Task: estimate the PBEsol on r²SCAN geometries result for an interstitial Cu atom in hexagonal Ta₂AlC in P6₃/mmc (remark: not checked against measurements).
Answer: solution energy of Cu relative to bulk Cu 0.69 eV

Task: estimate the r²SCAN+rVV10 on rescaled r²SCAN geometries result for one H atom captured by the Al monovacancy in cubic scandium trialuminide (Al₃Sc) in Pm-3m (H adjacent to 1 Al and 2 Sc, including the cost of creating the Al vacancy, relative to gas-phase H₂ and pure aluminum) (remark: not checked against measurements).
Answer: dissolution energy neglecting zero-point vibrations 1.62 eV and E_sol incl. r2SCAN ZPE 1.64 eV

Task: estimate the PBE0-D3(BJ) on r²SCAN+rVV10 geometries result for one Kr atom in amorphous BN with sp² bonding (most stable site in a single supercell, center 3.19 Å from the nearest unperturbed host atom, shortest guest–host distance d(Kr–B) = 3.19 Å) (remark: not checked against measurements; the glass is a bond-switching model).
Answer: ΔE_sol (free gas → dissolved state, negative if exothermic) -0.37 eV

Q: What does r2SCAN meta-GGA give for Pd on Cu's site in CuAl2 in I4/mcm (remark: not checked against measurements)?
A: The defect formation energy of dissolved Pd, chemical potentials fixed by bulk Pd and bulk Cu is -1.08 eV.

Q: What does rev-vdW-DF2 on r²SCAN+rVV10 geometries give for one HCl molecule in amorphous SiO₂ (densified) (most stable site in a single supercell, center 3.01 Å from the nearest unperturbed host atom, shortest guest–host distance d(H–O) = 2.04 Å) (remark: not checked against measurements; the glass is a bond-switching model; for the intact gas, which may also react with the glass)?
A: The ΔE_sol (free gas → dissolved state, negative if exothermic) is -0.17 eV.

Task: estimate the r2SCAN meta-GGA result for Co on Ti's site in TiC in Fm-3m (remark: not checked against measurements).
Answer: defect formation energy of dissolved Co, chemical potentials fixed by bulk Co and bulk Ti 4.53 eV

Task: estimate the RPBE on r²SCAN geometries result for a Ru atom occupying an O lattice site in tetragonal iridium oxide (IrO₂) in P4₂/mnm (chemical-potential range limited by precipitation of the pure elements or by vacancies forming spontaneously, without other compounds as competing phases) (remark: not checked against measurements).
Answer: Ru impurity formation energy in the Ir-rich limit, referenced to bulk Ru 4.93 eV and Ru impurity formation energy in the O-rich limit, referenced to bulk Ru 5.85 eV

Q: What does DD-PBE0 on r²SCAN geometries give for Cu_i in amorphous LaAlO₃ (net charge +1, Fermi energy at midgap, cell average over ground-state sites) (remark: not checked against measurements; a learned potential made the glass)?
A: The solution energy referenced to the isolated Cu atom is -2.43 eV.

Q: What does r²SCAN on r²SCAN+rVV10 geometries give for one CH4 molecule in amorphous silicon oxycarbide with 9% C and no H (modelled as Si42C10O64) (at one cell's lowest site, centred 3.35 Å from the nearest atom of the undisturbed glass, closest contact H to O 3.01 Å) (remark: not checked against measurements; the glass is a bond-switching model)?
A: The ΔE_sol (free gas → dissolved state, negative if exothermic) is -0.11 eV.

Q: What does PBEsol on rescaled r²SCAN geometries give for an interstitial F atom in cubic platinum (Pt) in Fm-3m (F absorbed from F₂ gas into its preferred site, coordinated to 4 Pt) (remark: not checked against measurements; run without spin, though r2SCAN would give the crystal moments)?
A: The dissolution energy neglecting zero-point vibrations is 2.85 eV and the E_sol incl. r2SCAN ZPE is 2.87 eV.

Task: estimate the PBEsol on r²SCAN geometries result for an interstitial Mo atom in tetragonal tungsten disilicide (WSi₂) in I4/mmm (remark: not checked against measurements; may not be converged with the cell's size).
Answer: solution energy of Mo relative to bulk Mo 8.11 eV

Q: What does r2SCAN meta-GGA give for an Al atom occupying a Ta lattice site in tetragonal Ta₄N₃ in I4/mmm (ordered alloy, preferred inequivalent site, μ upper bounds from elemental references or spontaneous vacancy formation, without competing compounds) (remark: not checked against measurements)?
A: The Al impurity formation energy in the Ta-rich limit, referenced to bulk Al is 0.42 eV and the Al impurity formation energy in the N-rich limit, referenced to bulk Al is 0.13 eV.

Q: What does r2SCAN meta-GGA give for a Ni atom occupying a Ti lattice site in tetragonal TiAlN₂ in I4₁/amd (atomically ordered alloy) (remark: not checked against measurements)?
A: The defect formation energy of dissolved Ni, chemical potentials fixed by bulk Ni and bulk Ti is 3.53 eV.

Q: What does RPBE on r²SCAN geometries give for Cu on Al's site in NiAl in Pm-3m (remark: not checked against measurements)?
A: The defect formation energy of dissolved Cu, chemical potentials fixed by bulk Cu and bulk Al is 1.11 eV.

Q: What does r2SCAN meta-GGA give for Au on Ta's site in TaSi2 in P6222 (rich limits set by the pure elements or spontaneous vacancies, ignoring other compounds) (remark: not checked against measurements)?
A: The Au impurity formation energy in the Ta-rich limit, referenced to bulk Au is 4.06 eV and the Au impurity formation energy in the Si-rich limit, referenced to bulk Au is 2.68 eV.

Q: What does RPBE on r²SCAN geometries give for a Zn atom occupying a W lattice site in cubic tungsten mononitride (WN) in Pm-3m (chemical-potential range limited by precipitation of the pure elements or by vacancies forming spontaneously, without other compounds as competing phases) (remark: not checked against measurements)?
A: The Zn impurity formation energy in the W-rich limit, referenced to bulk Zn is 2.68 eV and the Zn impurity formation energy in the N-rich limit, referenced to bulk Zn is 2.20 eV.

Task: estimate the r²SCAN+rVV10 on rescaled r²SCAN geometries result for one F atom captured by the Al monovacancy in cubic platinum dialuminide (PtAl₂) in Fm-3m (2-fold Al-coordinated F, one Pt transferred from the Pt to the Al sublattice, relative to the defect-free host, chemical potentials from gaseous F₂ and pure Al) (remark: not checked against measurements).
Answer: dissolution energy neglecting zero-point vibrations -0.40 eV and E_sol incl. r2SCAN ZPE -0.39 eV

Q: What does PBEsol on r²SCAN geometries give for Cu on Al's site in Ti2AlN in P63/mmc (remark: not checked against measurements)?
A: The defect formation energy of dissolved Cu, chemical potentials fixed by bulk Cu and bulk Al is 1.02 eV.

Q: What does r²SCAN+rVV10 on r²SCAN geometries give for an extra Mo atom in hydrogenated amorphous silicon carbide (SiC:H) with 42% H (charge 0, mean over cells' lowest sites) (remark: not checked against measurements; the glass is a bond-switching model)?
A: The solution energy relative to bulk Mo is 2.54 eV and the solution energy referenced to the isolated Mo atom is -3.45 eV.

Q: What does rev-vdW-DF2 on r²SCAN+rVV10 geometries give for one CO2 molecule in organosilicate glass (SiCOH) with 25% of its bridges as Si-CH₂-Si (Si₃₂C₁₆O₄₈H₃₂ model) (most stable site in a single supercell, center 2.76 Å from the nearest unperturbed host atom, shortest guest–host distance d(O–H) = 2.62 Å) (remark: not checked against measurements; the glass is a bond-switching model)?
A: The ΔE_sol (free gas → dissolved state, negative if exothermic) is -0.39 eV.

Q: What does DD-PBE0 on r²SCAN geometries give for an added Ni atom in a-SiCN:H (H content 39 at.%) (net charge +2, Fermi energy at midgap, cell average over ground-state sites) (remark: not checked against measurements; the glass is a bond-switching model; the glass settled further in some cells; this method may prefer other sites)?
A: The solution energy referenced to the isolated Ni atom is -0.14 eV.

Task: estimate the optB86b-vdW on r²SCAN geometries result for a Ge atom occupying a Ti lattice site in orthorhombic titanium disilicide (TiSi₂) in Fddd (remark: not checked against measurements).
Answer: defect formation energy of dissolved Ge, chemical potentials fixed by bulk Ge and bulk Ti 4.54 eV

Q: What does RPBE on r²SCAN geometries give for a Sn atom occupying a Ta lattice site in trigonal ditantalum nitride (Ta₂N) in P-31m (remark: not checked against measurements)?
A: The defect formation energy of dissolved Sn, chemical potentials fixed by bulk Sn and bulk Ta is 3.54 eV.

Task: estimate the RPBE on r²SCAN geometries result for interstitial Cu in NbN in P-6m2 (remark: not checked against measurements).
Answer: solution energy of Cu relative to bulk Cu 6.88 eV